First-principles data

When the isolated neutral Mo–La diatomic system (lowest-energy state found, separate α and β spatial orbitals) is calculated with scalar-relativistic MP2 (remark: unlike r2SCAN's), the net number of unpaired spins (2 Å apart) is 1.